Simulation summary

DFT-LDA run on GeSi4C2 (space group Cm), V_Si^{0} defect (site 1 of 8), relative to the pure elements, supercell of 42 atoms (remark: doubtful: it includes the strain energy of another functional's geometry) finished: formation energy E_f = 0.2 eV
GGA-PBEsol run on Y2Pd3AgAl4 (space group P-4m2), V_Al^{0} defect (site 2 of 3), relative to the pure elements, supercell of 30 atoms (remark: doubtful: it relaxed to a cell whose proportions differ from the given one's by over 8%) finished: formation energy E_f = 2.1 eV
r²SCAN+SOC run on Sr2Au4InGa3 (space group P-4m2), V_Ga^{0} defect (4-fold site), relative to the pure elements, supercell of 30 atoms (remark: doubtful: it includes the strain energy of another functional's geometry) finished: formation energy E_f = 1.0 eV
MACE-MPA-0 (machine-learned potential) run on Sr2PtNi3Ge4 (space group P-4m2), V_Ge^{0} defect (site 2 of 3), relative to the pure elements, supercell of 30 atoms finished: formation energy E_f = 1.6 eV
optB86b-vdW run on Cd2Zn4S3Se3 (space group Pmm2), neutral Se vacancy (site 2 of 3), 24-atom cell, from the pure elements (remark: doubtful: it includes the strain energy of another functional's geometry) finished: formation energy E_f = 3.2 eV
GGA-PBEsol run on Sr3Pd3Si (space group P-1), V_Sr^{0} defect (next to 6 Pd and 2 Si), relative to the pure elements, supercell of 28 atoms finished: formation energy E_f = 2.4 eV
r²SCAN+rVV10 run on B3N2As (space group P3m1), V_B^{0} defect (site 3 of 6), relative to the pure elements, supercell of 48 atoms finished: formation energy E_f = -3.2 eV
r²SCAN+SOC run on In12GaSn3 (space group P4/mmm), V_In^{0} defect (site 3 of 5), relative to the pure elements, supercell of 32 atoms (remark: doubtful: it includes the strain energy of another functional's geometry) finished: formation energy E_f = 0.0 eV